DFT results

1. BiZn5Ba4 (space group C2/m): GGA-PBEsol mean distance from Zn to its 3 nearest neighbours 2.809 Å, mean distance from Bi to its 3 nearest neighbours 2.945 Å
2. CdZn2Ir3Sr6 (space group Cm): GGA-PBEsol mean distance from Zn to its 3 nearest neighbours 2.492 Å, mean distance from Cd to its 3 nearest neighbours 2.656 Å